| Compound | Symmetry | Method | Remark | Absorption coefficient at 589 nm from direct transitions [per μm] | Ideal solar conversion efficiency of a 0.5 micron thick PV cell without phonon-assisted absorption [%] |
|---|---|---|---|---|---|
| Ag3AsO4 | P-43n | r²SCAN shifted to the HSE06 gap | - | 2.1 | 26.1 |
| K₄AgZn₃F₁₂ | Im3̄m, No. 229 | r²SCAN shifted to the HSE06 gap | - | 6.3 | 20.6 |
| pyrite-type OsS2 | Pa-3 | r²SCAN shifted to the HSE06 gap+SOC | - | 1.7 | 13.1 |
| half-Heusler GdNiBi | - | r²SCAN shifted to the HSE06 gap | - | 53 | 4.1 |
| In₃AlSb₄ | P4̄3m, No. 215 | r²SCAN+rVV10 shifted to the HSE06 gap | - | 20 | 25.2 |
| TaCoGe | F4̄3m, No. 216 | r²SCAN shifted to the HSE06 gap | - | 0.00 | 12.0 |
| spinel cadmium thiochromite | Fd3̄m, No. 227 | r²SCAN shifted to the HSE06 gap | - | 0.00 | 12.9 |
| Au₃NbSe₄ | P4̄3m, No. 215 | r²SCAN+rVV10 shifted to the HSE06 gap | - | 4.6 | 17.2 |
| Cs₂SbCl₇ | Fm3̄m, No. 225 | r²SCAN+rVV10 shifted to the HSE06 gap | - | 42 | 18.0 |
| SrCaGe₄ | F4̄3m, No. 216 | r²SCAN shifted to the HSE06 gap | The value of refractive_index_at_long_wavelengths lies beyond what a crystal can have, so it's doubtful | 95 | 3.8 |
| HgCd₇Te₈ | F4̄3m, No. 216 | r²SCAN shifted to the HSE06 gap+SOC | - | 6.8 | 28.9 |
| Ca₂MnH₆ | Fm3̄m, No. 225 | r²SCAN shifted to the HSE06 gap | - | 0.00 | 3.0 |
| ZnSc2S4 | Fd-3m | r²SCAN shifted to the HSE06 gap | - | 0.39 | 12.6 |
| Gd₂CdS₄ | Fd3̄m, No. 227 | r²SCAN+rVV10 shifted to the HSE06 gap | - | 0.66 | 13.5 |
| MgPo | F-43m | r²SCAN+rVV10 shifted to the HSE06 gap | - | 3.0 | 23.7 |
| Rb₂CoPdCl₆ | R3̄m, No. 166 | r²SCAN+U shifted to the HSE06 gap | - | 0.00 | 3.9 |